gas-phase protolysis Hf(N(CH3)2)3Cp + CH3OH → Hf(N(CH3)2)2(CH3O)Cp + HN(CH3)2; r²SCAN-D4//ωB97X-D3(BJ) (remark: the same calculation in ωB97M-V missed its lab check on transition metals' reaction enthalpies); ΔH$_r$(T = 298 K) -73.7 kJ mol⁻¹
the gas-phase protolysis Rh(C2H4)2(acac) + HI → Rh(C2H4)2I + Hacac, Hacac: acetylacetone (enol), acac: acetylacetonate; ωB97M-V//ωB97X-D3(BJ) (remark: this method missed its lab check on transition metals' reaction enthalpies); ΔH$_r$(T = 298 K) 36.7 kJ mol⁻¹; ΔG of reaction at 100 °C and 1 bar 15.9 kJ mol⁻¹; ΔG of reaction at 200 °C and 1 bar 10.4 kJ mol⁻¹; ΔG of reaction at 300 °C and 1 bar 5.1 kJ mol⁻¹; ΔG of reaction at 400 °C and 1 bar -0.1 kJ mol⁻¹
gas-phase reaction Sn(CH$_3$)$_4$ + HCl → Sn(CH$_3$)$_3$Cl + CH$_4$; ωB97M-V//ωB97X-D3(BJ); ΔH$_r$(T = 298 K) -129.8 kJ mol⁻¹; ΔG of reaction at 100 °C and 1 bar -131.0 kJ mol⁻¹; ΔG of reaction at 200 °C and 1 bar -131.1 kJ mol⁻¹; ΔG of reaction at 300 °C and 1 bar -130.9 kJ mol⁻¹; ΔG of reaction at 400 °C and 1 bar -130.6 kJ mol⁻¹
bimolecular gas-phase exchange Pt(CH$_3$)Cl(CO)$_2$ + Al(CH$_3$)$_3$ → Pt(CH$_3$)$_2$(CO)$_2$ + Al(CH$_3$)$_2$Cl; ωB97M-V//ωB97X-D3(BJ) (remark: not checked against measurements); ΔH$_r$(T = 298 K) -73.0 kJ mol⁻¹; ΔG of reaction at 100 °C and 1 bar -74.3 kJ mol⁻¹; ΔG of reaction at 200 °C and 1 bar -74.8 kJ mol⁻¹; ΔG of reaction at 300 °C and 1 bar -75.4 kJ mol⁻¹; ΔG of reaction at 400 °C and 1 bar -75.9 kJ mol⁻¹
gas-phase addition MoO2(acac)2 + BH3 → MoH(O)(BH2O)(acac)2, acac: acetylacetonate; PBE0-D3(BJ)//ωB97X-D3(BJ) (remark: not checked against measurements); ΔH$_r$(T = 298 K) -61.7 kJ mol⁻¹
gas-phase ligand exchange Ti(N(CH3)2)3Cp + Si2H6 → TiH(N(CH3)2)2Cp + CH3N(CH3)SiH2SiH3; ωB97M-V//ωB97X-D3(BJ) (remark: not checked against measurements); ΔH$_r$(T = 298 K) 27.4 kJ mol⁻¹; ΔG of reaction at 100 °C and 1 bar 17.8 kJ mol⁻¹; ΔG of reaction at 200 °C and 1 bar 15.3 kJ mol⁻¹; ΔG of reaction at 300 °C and 1 bar 12.9 kJ mol⁻¹; ΔG of reaction at 400 °C and 1 bar 10.4 kJ mol⁻¹
the gas-phase ligand exchange Pt(MeCp)(CH3)3 + TiCl4 → Pt(MeCp)(CH3)2Cl + Ti(CH3)Cl3; PBE0-D3(BJ)//ωB97X-D3(BJ) (remark: not checked against measurements); ΔH$_r$(T = 298 K) 80.0 kJ mol⁻¹
RuCl2(CO)2 + N2H4 → Ru(NH2)2Cl2(CO)2 (gas phase, oxidative addition); CCSD(T)//ωB97X-D3(BJ) (remark: the same calculation in ωB97M-V missed its lab check on transition metals' reaction enthalpies); ΔH$_r$(T = 298 K) -110.8 kJ mol⁻¹
gas-phase abstraction Mo(PhMe)2 + OH → Mo(cyclo[C(CH2)CHCHCHCHCH])(PhMe) + H2O; ωB97M-V//ωB97X-D3(BJ) (remark: this method missed its lab check on transition metals' reaction enthalpies); ΔH$_r$(T = 298 K) -126.4 kJ mol⁻¹; ΔG of reaction at 100 °C and 1 bar -135.2 kJ mol⁻¹; ΔG of reaction at 200 °C and 1 bar -137.3 kJ mol⁻¹; ΔG of reaction at 300 °C and 1 bar -139.4 kJ mol⁻¹; ΔG of reaction at 400 °C and 1 bar -141.4 kJ mol⁻¹
bimolecular gas-phase exchange RhH(CO)$_4$ + Ga(CH$_3$)$_3$ → Rh(CH$_3$)(CO)$_4$ + GaH(CH$_3$)$_2$; ωB97M-V//ωB97X-D3(BJ) (remark: not checked against measurements); ΔH$_r$(T = 298 K) 65.0 kJ mol⁻¹; ΔG of reaction at 100 °C and 1 bar 66.9 kJ mol⁻¹; ΔG of reaction at 200 °C and 1 bar 67.1 kJ mol⁻¹; ΔG of reaction at 300 °C and 1 bar 67.2 kJ mol⁻¹; ΔG of reaction at 400 °C and 1 bar 67.2 kJ mol⁻¹
the gas-phase ligand exchange Sn(CH3)4 + Zn(C2H5)2 → Sn(C2H5)(CH3)3 + Zn(C2H5)(CH3); PBE0-D3(BJ)//ωB97X-D3(BJ) (remark: not checked against measurements); ΔH$_r$(T = 298 K) -8.1 kJ mol⁻¹
addition MoOCl$_4$(g) + H$_2$S(g) → Mo(OH)(SH)Cl$_4$(g); ωB97M-V//ωB97X-D3(BJ) (remark: not checked against measurements); ΔH$_r$(T = 298 K) 90.5 kJ mol⁻¹; ΔG of reaction at 100 °C and 1 bar 145.0 kJ mol⁻¹; ΔG of reaction at 200 °C and 1 bar 159.6 kJ mol⁻¹; ΔG of reaction at 300 °C and 1 bar 174.0 kJ mol⁻¹; ΔG of reaction at 400 °C and 1 bar 188.1 kJ mol⁻¹
Ir(EtCp)(CO)2 + NH$_2$ → Ir(cyclo[C(CH$_2$CH$_2$)CHCHCHCH])(CO)$_2$ + NH$_3$ (gas-phase abstraction); PBE0-D3(BJ)//ωB97X-D3(BJ) (remark: the same calculation in ωB97M-V missed its lab check on transition metals' reaction enthalpies); ΔH$_r$(T = 298 K) -25.3 kJ mol⁻¹
the gas-phase silylation Ti(CH3)Cl3 + SiH2Cl2 → Ti(SiHCl2)Cl3 + CH4; r²SCAN-D4//ωB97X-D3(BJ) (remark: not checked against measurements); ΔH$_r$(T = 298 K) 3.3 kJ mol⁻¹
the gas-phase abstraction Al(CH3CH(CH3)O)(CH3)2 + CF3 → Al(CH3C(CH3)O)(CH3)2 + CHF3; ωB97M-V//ωB97X-D3(BJ); ΔH$_r$(T = 298 K) -59.5 kJ mol⁻¹; ΔG of reaction at 100 °C and 1 bar -60.0 kJ mol⁻¹; ΔG of reaction at 200 °C and 1 bar -60.2 kJ mol⁻¹; ΔG of reaction at 300 °C and 1 bar -60.5 kJ mol⁻¹; ΔG of reaction at 400 °C and 1 bar -60.8 kJ mol⁻¹
gas-phase oxidative addition Rh(C$_2$H$_4$)(acac) + PH$_3$ → RhH(C$_2$H$_4$)(acac)(PH$_2$), acac: acetylacetonate; PW6B95-D3(BJ)//ωB97X-D3(BJ) (remark: the same calculation in ωB97M-V missed its lab check on transition metals' reaction enthalpies; the bond is only partly broken in the product); ΔH$_r$(T = 298 K) -116.7 kJ mol⁻¹
reaction BBr$_3$(g) + SiH$_2$Cl$_2$(g) → BBr$_2$SiHCl$_2$(g) + HBr(g); ωB97M-V//ωB97X-D3(BJ) (remark: not checked against measurements); ΔH$_r$(T = 298 K) 76.2 kJ mol⁻¹; ΔG of reaction at 100 °C and 1 bar 75.4 kJ mol⁻¹; ΔG of reaction at 200 °C and 1 bar 76.0 kJ mol⁻¹; ΔG of reaction at 300 °C and 1 bar 76.6 kJ mol⁻¹; ΔG of reaction at 400 °C and 1 bar 77.3 kJ mol⁻¹
bimolecular gas-phase exchange GaH(C$_2$H$_5$)$_2$ + AlH$_3$ → GaH$_2$(C$_2$H$_5$) + AlH$_2$(C$_2$H$_5$); PBE0-D3(BJ)//ωB97X-D3(BJ) (remark: not checked against measurements); ΔH$_r$(T = 298 K) -9.5 kJ mol⁻¹
oxidative addition reaction Ru(CH$_2$CHCHCH$_2$)(CO)$_2$ + H$_2$O → RuH(CH$_2$CHCHCH$_2$)(OH)(CO)$_2$ in the gas phase; ωB97M-V//ωB97X-D3(BJ) (remark: this method missed its lab check on transition metals' reaction enthalpies; a species has a lower, rearranged form); ΔH$_r$(T = 298 K) 6.1 kJ mol⁻¹; ΔG of reaction at 100 °C and 1 bar 61.4 kJ mol⁻¹; ΔG of reaction at 200 °C and 1 bar 76.1 kJ mol⁻¹; ΔG of reaction at 300 °C and 1 bar 90.5 kJ mol⁻¹; ΔG of reaction at 400 °C and 1 bar 104.8 kJ mol⁻¹
gas-phase reaction Mo(MeCp)(CO)(NO) + SiH(OSiH3)3 → MoH(Si(OSiH3)3)(MeCp)(CO)(NO), second reactant: a molecular model of a hydride; surface modeled: silica; ωB97M-V//ωB97X-D3(BJ) (remark: not checked against measurements; the bond is only partly broken in the product); ΔH$_r$(T = 298 K) -169.0 kJ mol⁻¹; ΔG of reaction at 100 °C and 1 bar -91.2 kJ mol⁻¹; ΔG of reaction at 200 °C and 1 bar -69.8 kJ mol⁻¹; ΔG of reaction at 300 °C and 1 bar -48.4 kJ mol⁻¹; ΔG of reaction at 400 °C and 1 bar -27.2 kJ mol⁻¹
bimolecular gas-phase exchange CoCl$_2$ + Al(C$_2$H$_5$)$_3$ → Co(C$_2$H$_5$)Cl + Al(C$_2$H$_5$)$_2$Cl; PBE0-D3(BJ)//ωB97X-D3(BJ) (remark: not checked against measurements); ΔH$_r$(T = 298 K) -14.4 kJ mol⁻¹
gas-phase reaction SiCl(CH$_3$)$_3$ + CH$_3$SH → Si(CH$_3$)$_3$(SCH$_3$) + HCl; ωB97M-V//ωB97X-D3(BJ); ΔH$_r$(T = 298 K) 50.7 kJ mol⁻¹; ΔG of reaction at 100 °C and 1 bar 55.2 kJ mol⁻¹; ΔG of reaction at 200 °C and 1 bar 56.7 kJ mol⁻¹; ΔG of reaction at 300 °C and 1 bar 58.3 kJ mol⁻¹; ΔG of reaction at 400 °C and 1 bar 59.8 kJ mol⁻¹
gas-phase reaction Al(CH$_3$O)$_2$(CH$_3$) + CH$_3$OH → Al(CH$_3$O)$_3$ + CH$_4$; CCSD(T)//ωB97X-D3(BJ); ΔH$_r$(T = 298 K) -129.5 kJ mol⁻¹
the gas-phase ligand exchange Sb(N(CH3)2)3 + AlCl3 → Sb(N(CH3)2)2Cl + Al(N(CH3)2)Cl2; r²SCAN-D4//ωB97X-D3(BJ) (remark: not checked against measurements); ΔH$_r$(T = 298 K) -33.7 kJ mol⁻¹